compound & symmetry & case & functional & remark & result \\
\hline
GdO$_{2}$Sc & R$\bar{3}$m, No. 166 & at 8 GPa & optB86b-vdW+U & - & mean atomic volume 16.3 A^3/atom \\
InMnVBr6 & P312 & - & PBEsol+SOC & - & D(E) averaged from about 0.2 eV below to about 0.2 eV above E$_{F}$ 0.581 states/eV per atom; largest local magnetic moment (spin contribution) 4.313 μB; maximum absolute m$_{orb}$ over all atomic sites 0.047 μB \\
ordered InSbTe$_{1.5}$Se$_{1.5}$ & Pm, No. 6 & - & PET-MAD-S 1.6 (machine-learned potential) & doubtful: it includes the strain energy of another functional's geometry & formation energy referenced to the R3m phases of InSbTe$_{3}$ and InSbSe$_{3}$ 9.126 meV/atom \\
ordered PbHgS$_{0.5}$Te$_{1.5}$ & R3m, No. 160 & - & optB88-vdW & - & mean atomic volume 39.3 A^3/atom \\
AlSiY & P$\bar{6}$m2, No. 187 & - & GAM & doubtful: it relaxed to a cell whose proportions differ from the given one's by over 8% & D(E) averaged from about 0.2 eV below to about 0.2 eV above E$_{F}$ 0.143 states/eV per atom; direction-averaged Drude plasma frequency 2.615 eV; in-plane Drude plasma frequency 2.702 eV; intraband plasma frequency ω$_{p}$ (E ∥ c) 2.433 eV; direction-averaged ρλ 48.08 10⁻¹⁶ Ω m²; (ρλ)_ab 46.43 10⁻¹⁶ Ω m² \\
As$_{3}$Ba$_{3}$In$_{2}$P & C2, No. 5 & at 4 GPa & PET-OMat-S (machine-learned potential) & - & lowest zone-center optical phonon frequency (negative if imaginary) 43.76 1/cm \\
TaMo3Ru4Au4 & Imm2 & - & r2SCAN meta-GGA & - & mean atomic volume 15.9 A^3/atom \\
CaHf$_{2}$Ir$_{2}$ & I4/mmm, No. 139 & - & r2SCAN meta-GGA & - & D(E) averaged from about 0.2 eV below to about 0.2 eV above E$_{F}$ 0.631 states/eV per atom; direction-averaged Drude plasma frequency 3.731 eV; in-plane Drude plasma frequency 3.387 eV; intraband plasma frequency ω$_{p}$ (E ∥ c) 4.338 eV; direction-averaged ρλ 16.56 10⁻¹⁶ Ω m²; (ρλ)_ab 19.48 10⁻¹⁶ Ω m² \\